Calculated properties

We ran HISS on the Bi–P complex (BiGe–PGe) in alpha-Ge (net magnetization 0 μB (q = +2), 1 μB (q = +1)) (remark: one charge is never the lowest (negative U); the pair isn't bound at some charges; from an extrapolated curve; such values missed their lab check) and found that its E_rel (q = +1, from the q = +2 geometry) is 0.18 eV and its S (q = +1, from the q = +2 geometry) is 14. We ran HSE06 on the Ga–Ga complex (GaGe–GaGe) in rutile GeO2 (ground-state configuration in each charge state) (remark: the supercell may bias an open shell's anisotropy; not checked against measurements) and found that its CTL (0/-1) referenced to the valence band edge, cell volume changed hydrostatically by -1.5% is 0.268 eV, its CTL (0/-1) referenced to the valence band edge, cell volume changed hydrostatically by +1.5% is 0.303 eV, its (0/-1) charge transition level above the VBM at -2% biaxial strain in the (001) plane is 0.273 eV, its (0/-1) charge transition level above the VBM at +2% biaxial strain in the (001) plane is 0.308 eV, its CTL (0/-1) referenced to the valence band edge at -1% strain, uniaxial loading along [100] is 0.289 eV and its CTL (0/-1) referenced to the valence band edge at +1% strain, uniaxial loading along [100] is 0.294 eV. When a Zn atom (bonded to 4 O at 1.96 to 2.04 Å) in amorphous In-Zn mixed oxide with a molar In-to-Zn ratio of 1:3 (undefected host, quenched structure no. 7) is calculated with r2SCAN (remark: such values missed their lab check; a learned potential made the glass), the QCC C_Q for Zn-67 is 14.6 MHz and the electric-field-gradient (EFG) asymmetry η is 0.25. When a C atom (bonded to H and 3 F) of intact adsorbed CHF3 on (-111)-oriented monoclinic ZrO2 after surface hydroxylation (4.5 × 10¹⁴ OH/cm² in bridging sites) (adsorbed at a surface density of 0.75 × 10¹⁴ per cm²) is calculated with r2SCAN ΔSCF on r2SCAN+rVV10 geometries (remark: not checked against measurements; less sure, as electrons probably drifted into a level that the hole pulls down), the C 1s binding energy shift vs. gaseous CHF3 (reference C bonded to H and 3 F) is -1.49 eV and the final-state effect on the C 1s BE shift, referenced to C bonded to H and 3 F in the gas-phase CHF3 molecule is -1.54 eV. We ran LAK on r2SCAN geometries on a Ga atom (bonded to 4 O; 3.53 Å from the defect) at interstitial H (charge -1; as H on metal; nearest metals In at 1.8 Å, Ga at 2.5 Å, Ga at 2.7 Å, Ga at 2.9 Å and Ga at 3.0 Å) in amorphous In-Ga mixed oxide with a molar In-to-Ga ratio of 1:5 (remark: such values missed their lab check; a learned potential made the glass; usually not the lowest form at this charge) and found that its ⁷¹Ga quadrupolar coupling constant C_Q is 12.8 MHz. We ran ωB97M-V//ωB97X-D3(BJ) on the gas-phase dissociative electron attachment e⁻ + AlCl2(iPr-amd) → AlCl(iPr-amd) + Cl⁻ (iPr-amd: N,N'-diisopropylacetamidinato) (remark: not checked against measurements) and found that its thermochemical threshold at 0 K is 1.92 eV. When Ca on Ga's site next to P on N's site in wurtzite GaN [P63mc] (net spin 1 μB at charge +2 and 0 μB at charge +1, in a metastable form at charge +1) is calculated with HSE06 (remark: it has rearranged away from the named sites; one charge is never the lowest (negative U); from an extrapolated curve; such barriers missed their lab check, and real ones can be far lower), the classical barrier for hole capture at charge state +1 (configuration-coordinate diagram) is 0.00 eV. When the reaction Ni(CH2CHCH2)(Cp)* → Ni(CH2CHCH2)* + (Cp)* on Al/Ni-terminated NiAl(110) precovered with 10.7 H per nm² (0.94 nm² cell) is calculated with r2SCAN+rVV10//rev-vdW-DF2 (remark: the same calculation in rev-vdW-DF2 missed its lab check on clean surfaces' barriers; a lower path may have been missed; DFT didn't follow the whole path), the activation barrier relative to the adsorbed reactant is 1.00 eV and the saddle-point energy with respect to the gaseous reactant is 0.39 eV. We ran rev-vdW-DF2 on CH3N(CH2)CH3 adsorbed on Al-terminated D023-ZrAl3(110) and found that its total net Bader charge summed over the adsorbate atoms is -0.83 e, its work function change upon adsorption at one adsorbate per 1.47 nm² is -0.57 eV and its highest unscaled harmonic adsorbate frequency ω_max is 3027 1/cm. When HCOOH* → HCOO* + H* on EtCp-precovered Mo(110) (2.3 EtCp/nm²) (slab cell with a surface area of 1.75 nm²) is calculated with optB88-vdW//rev-vdW-DF2 (remark: the same calculation in rev-vdW-DF2 missed its lab check on clean surfaces' barriers; the clean surface's cell may differ in width), the change in transition-state energy from the clean surface, with both energies relative to the gas is -0.05 eV. When an O atom (bonded to 4 Zn; 3.18 Å from the defect) at an O vacancy holding one H (charge +1; as H on metal; the missing O was bonded to 1 Ga and 2 Zn; nearest metals Ga at 1.8 Å, Zn at 2.1 Å, Zn at 2.8 Å, Zn at 3.2 Å and Zn at 3.3 Å) in amorphous indium gallium zinc oxide with an atomic ratio of In:Ga:Zn = 1:1:4 is calculated with r2SCAN (remark: not checked against measurements; a learned potential made the glass; without the cell's charged background, about 0.2 eV higher per unit of positive charge; with the core hole its sign may differ), the initial-state oxygen 1s core-electron binding energy minus its mean value in the film without defects is 0.24 eV and the change in the atom's initial-state O 1s binding energy on introducing the defect is 0.16 eV. When an O atom (bonded to 2 In and 2 Zn; 3.27 Å from the defect) at an O vacancy holding two H (charge 0; as two H on metals; the missing O was bonded to 1 In, 1 Ga and 2 Zn; nearest metals In at 2.1 Å, Zn at 2.1 Å, Zn at 2.1 Å, Ga at 2.5 Å and Zn at 3.4 Å) in amorphous In-Ga-Zn oxide (In:Ga:Zn = 1:1:2) is calculated with HSE06 on r2SCAN geometries (remark: such values missed their lab check; a learned potential made the glass), the C_Q(¹⁷O) is -0.86 MHz. We ran PBEsol on a free-standing (111) slab, 1.13 nm thick, of Pt [Fm-3m] (5-atomic-layer slab, ordered O adsorption on the top side at a coverage of 7.5 × 10¹⁴ atoms/cm², conduction along [10-1] at 300 K) (remark: not checked against measurements) and found that its width-normalized ballistic conductance is 16.7 G₀/nm, its Sharvin conductance per unit area is 1.15 ×10¹⁵ S/m², its specific ballistic conductance (G/A) divided by its bulk value is 0.537, its conductivity relative to bulk at the same constant relaxation time is 0.302 and its G_bal/G_bal,clean along the same crystal direction is 0.590. We ran r2SCAN ΔSCF on r2SCAN+rVV10 geometries on a Cl atom (bonded to 3 Ta of the surface) of the adsorbed product of the step WCl5 → WCl4* + Cl* on clean Ta(110) surface (adsorbed at a surface density of 0.81 × 10¹⁴ per cm²) (remark: its lab check passed, but had no case like this; the product may have lower forms) and found that its E_B(Cl 2p3/2) (E_F = 0, calibrated to one experimental line) is 199.81 eV. We ran harmonic transition-state theory on r2SCAN+rVV10//rev-vdW-DF2 on the reaction Ni(CH2CHCH2)(Cp)* → Ni(Cp)* + CH2CHCH2* on Si-terminated NiSi2(111) precovered with 7.8 Cl per nm² (slab cell with a surface area of 1.15 nm²) (remark: the same calculation in rev-vdW-DF2 missed its lab check on clean surfaces' barriers; the surface itself rearranges; the layer rearranges into a higher form than its reference, and a lower one may exist; may be too fast, as any rise to the separated fragments isn't counted) and found that its base-10 logarithm of the forward reaction rate constant in s⁻¹ at 200 °C is -4.2, its base-10 logarithm of the forward reaction rate constant in s⁻¹ at 300 °C is -1.3, its base-10 logarithm of the forward reaction rate constant in s⁻¹ at 400 °C is 0.7 and its log10(reaction probability per collision from the gas) at 300 °C, site blocking by the layer ignored is -12.4. We ran DD-PBE0 on HSE06 geometries on the N–Li complex (N_O–Li_i) in quartz (SiO2) [P3221] (charge -1, spin 1/2, about C1 symmetry, nucleus: O with 2 Si at 1.60 to 1.74 Å and 1 Li at 1.85 Å, 1.74 Å from the atom with the most spin) (remark: this charge is never the stable one) and found that its isotropic part of the ¹⁷O hyperfine tensor is -176 MHz, its A_dip(¹⁷O) (A∥ = A_iso + 2A_dip) is -14.2 MHz, its e²qQ/h for ¹⁷O is -4.87 MHz and its integrated spin magnetization in the atom's Voronoi volume is 0.120 electrons. When a Ga atom (bonded to 4 O at 1.88 to 1.94 Å) in amorphous Ga-Zn mixed oxide with a molar Ga-to-Zn ratio of 2:1 (undefected host, quenched structure no. 3) is calculated with r2SCAN (remark: such values missed their lab check; a learned potential made the glass), the ⁷¹Ga quadrupolar coupling constant C_Q is 21.0 MHz and the electric-field-gradient (EFG) asymmetry η is 0.80. We ran r2SCAN on the Ti–O complex (Ti_In–O_i) in bixbyite In2O3 [Ia-3] (charge -1, C1 symmetry, local vibrational mode: the highest of 4) (remark: its lab check passed, but had no case like this) and found that its ω_harm is 810 1/cm, its harmonic LVM frequency with the defect's ¹⁶O replaced by ¹⁸O is 785 1/cm and its harmonic wavenumber after ¹⁶O → ¹⁸O isotope substitution at an O site 2.44 Å from the defect O atom is 804 1/cm. When the reaction TaCpN* + H* → TaN* + CpH* on N-terminated ε-TaN(10-11) is calculated with optB88-vdW//rev-vdW-DF2 (remark: the same calculation in rev-vdW-DF2 missed its lab check; the saddle is only one stage's, and another may be higher; DFT didn't follow the whole path), the barrier height from the separately adsorbed reactants is 2.97 eV. We ran HSE06 on a Pt-on-As substitution (PtAs) in alpha-As2Se3 (occupying 4e with 3 Se neighbours at an average 2.42 Å) and found that its luminescence band width at room temperature for capture of a hole by the defect with charge -1 is 0.38 eV. We ran r2SCAN on K on In's site in InAl3P4 [P-43m] (an ordered alloy) (remark: the spin is unsure) and found that its no. of unpaired electrons for defect charge +3 is 1, its no. of unpaired electrons for defect charge 0 is 2, its no. of unpaired electrons for defect charge -1 is 1, its no. of unpaired electrons for defect charge -2 is 0.0, its m_loc(K), q = +3, PAW-sphere projection is 0.01 μB and its m_loc(K), q = 0, PAW-sphere projection is 0.08 μB. When a surface Au atom (bonded to H and 9 Au; 0.1 Å above the adsorbate-free surface's top heavy atom; one of 4 alike) beside the adsorbed product of the step H2 → H* + H* (H2 dissociates at a bond to H) on clean Au(111) surface (adsorbed at a surface density of 0.86 × 10¹⁴ per cm²) is calculated with RPBE ΔSCF on r2SCAN+rVV10 geometries (remark: the real surface's full reconstruction is left out; the product may have lower forms), the E_B(Au 4f7/2) (E_F = 0, calibrated to one experimental line) is 83.75 eV and the Au 4f7/2 binding energy shift relative to the substrate peak is -0.19 eV. We ran DD-PBE0 on HSE06 geometries on the vacancy–H complex (Vac_P–H_i) in cubic InP [F-43m] (charge +1, spin 1/2, about Cs symmetry, nucleus: P with 4 In at 2.55 to 2.56 Å, 6.46 Å from the atom with the most spin, mean of 2 alike) (remark: this charge is never the stable one; the isotropic part lacks core polarization) and found that its isotropic component of the phosphorus-31 hyperfine tensor is 43.2 MHz and its ³¹P anisotropic hyperfine coupling constant b (A∥ = a + 2b) is 5.04 MHz. When an O atom (bonded to Ru; one of 3 alike) of intact adsorbed RuO4 on monoclinic HfO2 with a fluorinated (001) face carrying bridging fluorine at an areal density of 7.6 nm⁻² (adsorbed at a surface density of 0.95 × 10¹⁴ per cm²) is calculated with r2SCAN ΔSCF on r2SCAN+rVV10 geometries (remark: not checked against measurements; one of several forms of this termination; the surface is metastable, as it has a lower form; less sure, as electrons probably drifted into a level that the hole pulls down), the O 1s binding energy shift relative to O bonded to Ru in gas-phase RuO4 is -1.12 eV and the electronic relaxation part of the oxygen 1s XPS shift, referenced to O attached to Ru in RuO4 vapour is -2.02 eV.